Computed values

hafnium tetrafluoride (HfF4) (C2/c, monoclinic) by r²SCAN -> nearest neighbours (Hf–F) 2.05 Å
Ca2Pd4ZnSn3 (P-4m2, tetragonal) by r²SCAN -> mean Bader charge (Ca) 1.46 e, mean Bader charge (Pd) -0.90 e, mean Bader charge (Zn) 0.22 e, mean Bader charge (Sn) 0.16 e
MgZnO2 (Pmc21, orthorhombic) by GW (G0W0@r²SCAN) -> calculated band gap 4.71 eV; vs expt.: Mg0.5Zn0.5O (alloy): band gap = 4.5 eV (film)
RbSnBrCl2 (P21/m, monoclinic) by r²SCAN + spin-orbit coupling -> valence spin splitting 0.00 meV, valence spin splitting coefficient α 0.00 eV Å, conduction spin splitting 0.00 meV, conduction spin splitting coefficient α 0.00 eV Å
Pd5Ag4Au (P4/mmm, tetragonal) by r²SCAN -> permittivity at 633 nm (ε1) -6.3, permittivity at 633 nm (ε2) 14
MnPd5Bi (P4/mmm) by r²SCAN -> nearest neighbours (Mn–Pd) 2.76 Å, nearest neighbours (Pd–Bi) 2.76 Å, nearest neighbours (Pd–Pd) 2.76 Å
BaMgAgAl (R3m, rhombohedral) by r²SCAN -> width of hyperbolic range 0.00 eV, mean interband ε2 from 800 to 2500 nm 32
InSbS2 (R-3m, rhombohedral) by r²SCAN+rVV10 -> electrons per atom (filled shells, In 5s) 0.9, band centre from the Fermi level (filled shells, In 5s) -7.10 eV, electrons per atom (filled shells, In 5p) 1.6, electrons per atom (filled shells, Sb 5s) 1.9, band centre from the Fermi level (filled shells, Sb 5s) -8.67 eV, electrons per atom (filled shells, Sb 5p) 2.8
Ca2CdNpO6 (R3, rhombohedral) by r²SCAN -> volume 14.2 Å³/atom
Sr3Pd2Cu4 (C2/m, monoclinic) by r²SCAN -> interband ε2 (0.5 eV) 10, interband ε2 (0.75 eV) 9.4, interband ε2 (1 eV) 13, interband ε2 (1.25 eV) 12, interband ε2 (1.5 eV) 9.5, interband ε2 (2 eV) 12
Rh2CrSi (I4/mmm, tetragonal) by r²SCAN -> field gradient Vzz (Rh) 2.32 ×10²¹ V/m², field gradient's asymmetry (Rh) 0.00, field gradient Vzz (Cr) -0.25 ×10²¹ V/m², field gradient's asymmetry (Cr) 0.00, quadrupole coupling size (Cr) 0.896 MHz, highest NQR line (Cr) 0.448 MHz
RbLi3Np2S6 (C2/m, monoclinic) by r²SCAN+rVV10 -> electron density of states mass 14 m_e, effective density of conduction states at 300 K 1.4e+21 per cm³, distance to the next conduction band of its spin 0.00 eV, hole mass 2.0 m_e, hole density of states mass 2.6 m_e, effective density of valence states at 300 K 1e+20 per cm³
Ba3Fe2GaO9 (P-3m1) by r²SCAN+U -> net moment 0.47 μB/atom
BaCe2FeS5 (I4/mcm, tetragonal) by r²SCAN -> volume 23.7 Å³/atom
Zr2FeCo6 (C2/m, monoclinic) by r²SCAN -> energy of formation -0.15 eV/atom
CaRuBN (P4/nmm, tetragonal) by r²SCAN -> states at the Fermi level per eV per atom of its element (Ca 3d) 0.054, states at the Fermi level per eV per atom of its element (Ru 4d) 1.22, states at the Fermi level per eV per atom of its element (B 2p) 0.11, states at the Fermi level per eV per atom of its element (N 2p) 0.12
In2P2S6 (Pc, monoclinic) by r²SCAN+rVV10 -> bulk modulus 19 GPa
AgBiNpS4 (Imma, orthorhombic) by r²SCAN+rVV10 shifted to the HSE06 gap -> refractive index at 589 nm (along a) 3.00, refractive index at 589 nm (along b) 3.12, refractive index at 589 nm (along c) 3.05
CaY3Rh4 (P4/mmm, tetragonal) by r²SCAN -> states at the Fermi level 0.38 per eV per atom
CsLiPb2Cl6 (P1, triclinic) by r²SCAN+rVV10 shifted to the HSE06 gap -> refractive index at 589 nm (at 26° from b) 1.93, refractive index at 589 nm (at 33° from a) 1.97, refractive index at 589 nm (at 38° from c) 2.03
HfZrRhPd (F-43m, cubic) by r²SCAN -> plasma frequency 5.95 eV, rms Fermi velocity 5.46 ×10⁵ m/s, resistivity times mean free path 7.68 ×10⁻¹⁶ Ω m²
Mg4Sb2O (I4/mmm, tetragonal) by r²SCAN -> energy above hull 102 meV/atom, cohesive energy 3.23 eV/atom, density 4.40 g/cm³, formation energy with spin-orbit coupling -1.116 eV/atom
AgAu5Ga2 (Immm, orthorhombic) by r²SCAN -> shear modulus 19.5 GPa, Young's modulus 55.4 GPa, Poisson ratio 0.42, density 14.7 g/cm³, hydrostatic bulk modulus 105 GPa, universal anisotropy index 0.76
YCu2Al5 (Immm, orthorhombic) by r²SCAN -> electrons per atom (filled shells, Y 4d) 2.1, band centre from the Fermi level (filled shells, Y 4d) -2.56 eV, electrons per atom (filled shells, Cu 3d) 9.7, band centre from the Fermi level (filled shells, Cu 3d) -4.45 eV, electrons per atom (filled shells, Al 3p) 2.3, band centre from the Fermi level (filled shells, Al 3p) -4.03 eV